Calculated properties

a-SiO2 with a surface OH coverage of 4.1 per nm², reaction O-H* + Ru(tmm)(CO)3 → O-Ru(CO)3(tmm·H)* (Ru(tmm)(CO)3 = tricarbonyl(trimethylenemethane)ruthenium) at a full inhibitor layer of trimethoxy(phenyl)silane (bound by SiPh(OMe)3 + H* → SiC8H11O2* + CH4O; 2.1 per nm²), less one molecule per cell,, 10 Pa gas pressure, 1.45 nm² cell
functional: transition-state theory on rev-vdW-DF2//r2SCAN+rVV10
remark: not checked against measurements; from a constrained structure, not a true saddle; one patch of a glass that a learned potential made; the product can fall back, so it assumes a further step that takes 1 s; the reference layer relaxed to a lower form; the slab has a lower form; with estimated vibrations
common logarithm of the net per-site reaction rate in s⁻¹ at 150 °C, competition from other reactions ignored: -12.6
common logarithm of the net per-site reaction rate in s⁻¹ at 250 °C, competition from other reactions ignored: -11.3
common logarithm of the net per-site reaction rate in s⁻¹ at 350 °C, competition from other reactions ignored: -11.7

amorphous Al2O3 with 7.2 OH per nm², reaction O-H* + MoO2Cl2 → O-MoO2Cl* + HCl at a full inhibitor layer of iodoethane (bound by EtI + H* → C2H5* + HI; 4.5 per nm²), 1.11 nm² cell, gas at 10 Pa
functional: transition-state theory on ωB97M-V//r2SCAN+rVV10
remark: not checked against measurements; a higher saddle may lie on the way; an unconfirmed saddle; one patch of a glass that a learned potential made; the separated products may be too high; the slab has a lower form; with estimated vibrations
common logarithm of the net per-site reaction rate in s⁻¹ at 250 °C, competition from other reactions ignored: 3.9
common logarithm of the net per-site reaction rate in s⁻¹ at 400 °C, competition from other reactions ignored: 3.0
common logarithm of the net per-site reaction rate in s⁻¹ at 550 °C, competition from other reactions ignored: 2.3

bare Ru(0001) surface, reaction HfCpCl3 → C5H4Cl3Hf* + H* (by C-H scission; HfCpCl3 = trichloro(cyclopentadienyl)hafnium) at a full inhibitor layer of butanethiol (bound by BuSH → C4H9S* + ½ H2; 5.7 per nm²), less one molecule per cell,, 10 Pa gas pressure, 1.57 nm² cell
functional: transition-state theory on optB88-vdW//r2SCAN+rVV10
remark: not checked against measurements; an unconfirmed saddle; assumes that the H is carried off; with estimated vibrations
common logarithm of the net per-site reaction rate in s⁻¹ at 150 °C, competition from other reactions ignored: -8.8
common logarithm of the net per-site reaction rate in s⁻¹ at 250 °C, competition from other reactions ignored: -7.5
common logarithm of the net per-site reaction rate in s⁻¹ at 350 °C, competition from other reactions ignored: -6.6

a-HfO2 with a surface OH coverage of 6.7 per nm², reaction O-H* + Hf(MeCp)2Me2 → O-Hf(MeCp)Me2* + MeCpH (Hf(MeCp)2Me2 = dimethylbis(methylcyclopentadienyl)hafnium) at a full inhibitor layer of acetic acid (bound by AcOH + OH* → C2H3O2* + H2O; 6.7 per nm²), less one molecule per cell,, 10 Pa gas pressure, 1.19 nm² cell
functional: transition-state theory on r2SCAN+rVV10
remark: not checked against measurements; a higher saddle may lie on the way; a surface atom is drawn up, over an unknown barrier; from a constrained structure, not a true saddle; one patch of a glass that a learned potential made; the true top may be higher; with estimated vibrations
common logarithm of the net per-site reaction rate in s⁻¹ at 150 °C, competition from other reactions ignored: -21.4
common logarithm of the net per-site reaction rate in s⁻¹ at 250 °C, competition from other reactions ignored: -17.9
common logarithm of the net per-site reaction rate in s⁻¹ at 350 °C, competition from other reactions ignored: -15.4